Computed values

PBEsol gives WRu6Si5 (Cmmm) a bulk elastic modulus of 275 GPa.

PET-OMAD-S (machine-learned potential) gives Ta5Pd (C2/m) a bulk elastic modulus of 194 GPa.

HSE06 predicts that tetragonal YRh2Al2 (I4/mmm, No. 139) (keeping the YCo2Al2 lattice) has a bulk elastic modulus of 211 GPa.

PBEsol gives tetragonal Eu3ScPt4 (P4/mmm, No. 123) a bulk elastic modulus of 99 GPa.

MACE-MPA-0 (machine-learned potential) gives orthorhombic Ag5Al7 (Amm2, No. 38) a bulk elastic modulus of 80 GPa.

PBEsol gives cubic Ba2FeCoO6 (Fm-3m, No. 225) a bulk elastic modulus of 148 GPa.

LDA predicts that rhombohedral HgTl4P4Te (R3m, No. 160) has a bulk elastic modulus of 54 GPa.

PBEsol gives tetragonal Nb3Zn2 (I4/mmm, No. 139) a bulk elastic modulus of 140 GPa.

PBEsol gives trigonal SrZn2Te3 (P-3m1, No. 164) a bulk elastic modulus of 51 GPa.

PBEsol gives rhombohedral RbRhS2 (R-3m, No. 166) a bulk elastic modulus of 72 GPa.

PBEsol gives B20 RuGe (P213) a bulk elastic modulus of 197 GPa.

MACE-MPA-0 (machine-learned potential) predicts that tetragonal Nb2Co2GaBi (I-42d, No. 122) has a bulk elastic modulus of 173 GPa.

PBEsol predicts that rhombohedral BaGeO3 (barium metagermanate) (R-3m, No. 166) (keeping the BaSiO3 lattice) has a bulk elastic modulus of 197 GPa.

SevenNet-0 (machine-learned potential) predicts that tetragonal Au3Pd (I4/mmm, No. 139) has a bulk elastic modulus of 143 GPa.

PET-OMat-S (machine-learned potential) gives tetragonal WCoNi2Ge2 (P4mm, No. 99) a bulk elastic modulus of 178 GPa.

PET-OMAD-S (machine-learned potential) predicts that orthorhombic Ga4SeS3 (Cmmm, No. 65) has a bulk elastic modulus of 69 GPa.

N12 gives trigonal BaSrMgH6 (P3m1, No. 156) a bulk elastic modulus of 43 GPa.

r²SCAN predicts that trigonal Mn4Sb2AsP (P-3m1, No. 164) has a bulk elastic modulus of 81 GPa.

PET-MAD-S 1.6 (machine-learned potential) predicts that tetragonal InGaAlAs3 (I4mm, No. 107) has a bulk elastic modulus of 71 GPa.

MACE-MPA-0 (machine-learned potential) predicts that monoclinic Cu2HgIn2S5 (Cm, No. 8) has a bulk elastic modulus of 58 GPa.

PBEsol predicts that β1-K2ThF6 has a bulk elastic modulus of 47 GPa.

PET-OMat-S (machine-learned potential) gives orthorhombic TiWCo5Pt (Pmm2, No. 25) a bulk elastic modulus of 214 GPa.

r²SCAN predicts that trigonal B4P2AsSb (P3m1, No. 156) has a bulk elastic modulus of 141 GPa.

MACE-MPA-0 (machine-learned potential) predicts that tetragonal CoNi2Ga (P4/mmm, No. 123) has a bulk elastic modulus of 168 GPa.